Task: estimate the a mean-field microkinetic model on r²SCAN+rVV10//rev-vdW-DF2 (worse than guessing on published processes) result for thermal ALD of CoSi2 on Si-terminated CoSi2(111) from Co(EtCp)2, then SiH3CH3 (doses: 10 Pa for 2 s then 100 Pa for 10 s, with 5 s purges) (remark: this model missed its lab check; growth from the precursor alone may be false; the model has no sink for the precursor's carbon, so any that stays limits growth; no growth of CoSi2, with solid C favoured; that may be false, as this functional puts deposition too far uphill).
Answer: net Co deposition per ALD cycle at 200 °C 0.00 atoms/nm², net Si deposition per ALD cycle at 200 °C 0.00 atoms/nm², net Co deposition per ALD cycle at 400 °C 0.00 atoms/nm² and net Si deposition per ALD cycle at 400 °C 0.00 atoms/nm²

Q: What does a mean-field microkinetic model on optB88-vdW//rev-vdW-DF2 (worse than guessing on published processes) give for thermal ALD, film: CoSi, starting surface: CoSi(100), mixed Co/Si termination, pulse sequence: CoH(PF3)4, SiH3CH3 (doses: 10 Pa for 2 s then 100 Pa for 10 s, with 5 s purges) (remark: this model missed its lab check; growth from the precursor alone may be false; saturation is unsure, as dense layers rebuild the surface; no growth of CoSi, with solid C favoured; that may be false, as this functional puts deposition too far uphill)?
A: The net Co deposition per ALD cycle at 100 °C is 0.00 atoms/nm², the net Si deposition per ALD cycle at 100 °C is 0.00 atoms/nm², the net Co deposition per ALD cycle at 200 °C is 0.00 atoms/nm², the net Si deposition per ALD cycle at 200 °C is 0.00 atoms/nm², the net Co deposition per ALD cycle at 300 °C is 0.00 atoms/nm² and the net Si deposition per ALD cycle at 300 °C is 0.00 atoms/nm².